r²SCAN predicts that copper-site gold (Au_Cu) in RaCuB2O5 (space group C2) (substitution level 1/6) has a unit cell dimension a of 6.582 Å, a lattice constant b of 9.264 Å, a c-axis lattice parameter of 4.184 Å, an average distance from the dopant site to its 4 nearest neighbors of 2.145 Å and a change in average atomic volume of 1.325 %.
r²SCAN predicts that Bi2PbSnO6 (space group R3) has a mass density of 8.860 g/cm3, a mean distance to the closest neighbouring atom of 2.179 Å, a unit cell dimension a of 6.036 Å, a c-axis lattice parameter of 14.97 Å and an average nearest-neighbor distance around Bi (CN = 6) of 2.404 Å.
optB86b-vdW predicts that ScZrS (space group P4/nmm) has a density of electronic states g(E) within roughly 0.4 eV on either side of the Fermi level of 0.849 states/eV per atom.
PBEsol gives neutral barium on the calcium site (Ba_Ca) in BaCa2Br6 (space group P-31m) (vs. pure elements, 27 atoms/cell) an E_form of -0.1 eV.
r²SCAN gives Bi substituting for Sb (site 1 of 2) in In7P2As2Sb3 (space group I-4m2) (1 in 6) a computed electronic gap between occupied and empty levels of 0.000 eV.
SevenNet-0 (machine-learned potential) gives molybdenum-site tantalum (Ta_Mo) (site 3 of 3) in Nb6Mo5Ge (space group C2/m) (substitution level 1/10) a substitutional energy of 0.2 eV.
HSE06 gives the (1 1 0) facet of SrLaAu3 (space group Cmcm) (film thickness 7.9 Å) a density of electronic states g(E) within roughly 0.2 eV on either side of the Fermi level of 0.460 states/eV per atom.
PET-MAD-S 1.6 (machine-learned potential) gives Ba3ZnInGe2 (space group C2/c) a volume per atom of 33 Å^3/atom.
PET-OMat-S (machine-learned potential) gives Ir3Ru (space group Fmmm) a volume per atom of 14 Å^3/atom.
r2SCAN+rVV10 gives a 2D form of WSnS4 (space group C2/m) (N = 2 layers) a density of electronic states g(E) within roughly 0.2 eV on either side of the Fermi level of 0.267 states/eV per atom.
SevenNet-0 (machine-learned potential) gives neutral yttrium on the rhodium site (Y_Rh) (site 2 of 3) in La2YRh4Sb3 (space group P-4m2) (vs. pure elements, 30 atoms/cell) an E_form of 0.5 eV.
PBEsol gives the (1 0 0) facet of ScB4 (space group P4/mbm) (film thickness 13.8 Å) a surface energy γ of 2.6 J m-2.
rMS-RPBEl predicts that the (1 0 0) facet of CaSn4Se6 (space group Cmm2) (film thickness 8.7 Å) has a work function of 4.6 eV.
evGW0@r2SCAN predicts that SrHfO3 (space group R-3) has a computed largest Eg near the Fermi energy of 6.343 eV and a computed electronic gap between occupied and empty levels of 6.343 eV. As measured, SrHfO3 (cubic perovskite, Pm-3m) has a band gap of 6.1 eV.
r²SCAN predicts that neutral iridium on the aluminum site (Ir_Al) in Ir3InAl2 (space group P4/mmm) (vs. pure elements, 24 atoms/cell) has an E_form of 3.7 eV.
HSE06 gives the (11-20) facet of BaMg2Ag4Zn (space group R-3m) (film thickness 4.6 Å) a computed energy band gap of 0.0 eV.
r²SCAN predicts that the (11-20) facet of MoNi2 (space group P6/mmm) (film thickness 10.1 Å) has a work function of 4.9 eV.
SevenNet-l3i5 (machine-learned potential) predicts that neutral zinc on the magnesium site (Zn_Mg) (site 1 of 2) in Mg2Cd3Zn3O8 (space group Pm) (vs. pure elements, 32 atoms/cell) has an E_form of 2.4 eV.
HSE06 gives RbNaCuAs (space group P21/m) a formation energy per atom of -0.4 eV per atom.
SevenNet-0 (machine-learned potential) gives MgLaYAg (space group P4mm) a formation energy per atom of -0.2 eV per atom.
r²SCAN predicts that a neutral tellurium vacancy (V_Te) (3-fold site) in Ag2Te2Se (space group P-1) (vs. pure elements, 30 atoms/cell) (remark: doubtful: it includes the strain energy of another functional's geometry) has an E_form of 0.4 eV.
HSE06 predicts that a neutral iridium vacancy (V_Ir) in IrRh (space group Pmmn) (Ir-rich case, periodic cell with 32 atoms) (remark: doubtful: it includes the strain energy of another functional's geometry) has an E_form of 2.2 eV.
r²SCAN gives nickel-site copper (Cu_Ni) in Co5NiS8 (space group F-43m) (substitution level 1/4) a unit cell dimension a of 9.297 Å, an average distance from the dopant site to its 4 nearest neighbors of 2.223 Å and a change in average atomic volume of 0.442 %.
r2SCAN+D3(BJ)-ATM predicts that TaSn4S7Se3 (space group P3m1) has a density of electronic states g(E) within roughly 0.4 eV on either side of the Fermi level of 0.174 states/eV per atom.